Computed values

Ta2SiC (P6_3/mmc, no. 194) by DFT (PBEsol) => D(E) averaged from about 0.2 eV below to about 0.2 eV above E_F 0.329 states/eV per atom
NbO2 (I4_1/amd, no. 141) by DFT (PBEsol) => D(E) averaged from about 0.2 eV below to about 0.2 eV above E_F 0.248 states/eV per atom, Hill shear modulus 102.7 GPa, modulus of elasticity (Hill average) 263.2 GPa, ΔE relative to I41/a 18.52 meV/atom, VRH Poisson's ratio 0.282, polycrystalline longitudinal sound velocity 7.541 km s⁻¹; vs experiment: NbO2 (tetragonal, I41/a): shear modulus 97.19 GPa (296 K, Hill average from single-crystal constants, ultrasonic pulse), Poisson's ratio 0.318 (298 K, Hill average from single-crystal constants, ultrasonic pulse), longitudinal speed of sound 7.877 km/s (298 K, Hill average from single-crystal constants, ultrasonic pulse)
Hf2TaS5Te (P3m1), +1.6% biaxial strain in the (0001) plane by optB86b-vdW => D(E) averaged from about 0.2 eV below to about 0.2 eV above E_F 0.393 states/eV per atom
IrPd2Ge4 (P-1) by DFT (PBEsol) (remark: doubtful: it relaxed to a cell whose proportions differ from the given one's by over 8%) => D(E) averaged from about 0.2 eV below to about 0.2 eV above E_F 0.302 states/eV per atom
CoPd5Si3 (I-4m2) by vdW-DF-cx => D(E) averaged from about 0.2 eV below to about 0.2 eV above E_F 0.385 states/eV per atom
WAs (Pnma, no. 62), constrained to the WP lattice by mBEEF => D(E) averaged from about 0.2 eV below to about 0.2 eV above E_F 0.344 states/eV per atom
MnAuNiAl (Pmmm, no. 47) by HSE06 hybrid DFT (remark: not the ground state; doubtful: it relaxed to a cell whose proportions differ from the given one's by over 8%) => D(E) averaged from about 0.2 eV below to about 0.2 eV above E_F 0.236 states/eV per atom, spin polarisation near the Fermi level -5.43 %, largest local spin magnetic moment μ_spin 4.278 μ_B
SrMoCO2 (P4/mmm, no. 123) by DFT-LDA (remark: doubtful) => D(E) averaged from about 0.2 eV below to about 0.2 eV above E_F 0.487 states/eV per atom
Ag7Cu (P4/mmm, no. 123), (110) in-plane biaxial strain of -2% by DFT (PBEsol) => D(E) averaged from about 0.2 eV below to about 0.2 eV above E_F 0.272 states/eV per atom, E(ε) − E(0) 6.668 meV/atom, average in-plane stress (σ_xx + σ_yy)/2 (tensile > 0) -3.381 GPa
SnZn4Te5 (R-3m, no. 166) by TASK => D(E) averaged from about 0.2 eV below to about 0.2 eV above E_F 0.093 states/eV per atom
Ge6SiC (P3m1, no. 156), -3.6% biaxial strain in (0001), no Poisson relaxation by GFN1-xTB (tight binding) => D(E) averaged from about 0.2 eV below to about 0.2 eV above E_F 0.129 states/eV per atom, E(ε) − E(0) 35.66 meV/atom, average in-plane stress (σ_xx + σ_yy)/2 (tensile > 0) -8.045 GPa
ordered Hf0.5Ti0.5Au (C2/m, no. 12), under uniaxial strain of +1.2% in the [100] direction by DFT (PBEsol) => D(E) averaged from about 0.2 eV below to about 0.2 eV above E_F 0.779 states/eV per atom, spin polarisation near the Fermi level 16.59 %, largest local spin magnetic moment μ_spin 0.850 μ_B, E(ε) − E(0) 0.401 meV/atom, uniaxial normal stress (compression negative) 0.781 GPa
LiIr2CuO6 (R3, no. 146) by DFT-LDA => D(E) averaged from about 0.2 eV below to about 0.2 eV above E_F 0.557 states/eV per atom
ScAuGa (P-62m, no. 189) by r2SCAN meta-GGA => D(E) averaged from about 0.2 eV below to about 0.2 eV above E_F 0.226 states/eV per atom, ΔE relative to P-6m2 -10.90 meV/atom
YAu2GaAl (P4/nmm) by DFT-LDA => D(E) averaged from about 0.2 eV below to about 0.2 eV above E_F 0.490 states/eV per atom
Fe3Ir (P4/mmm, no. 123) by HSE06 hybrid DFT => D(E) averaged from about 0.2 eV below to about 0.2 eV above E_F 0.222 states/eV per atom, spin polarisation near the Fermi level -19.89 %, largest local spin magnetic moment μ_spin 3.162 μ_B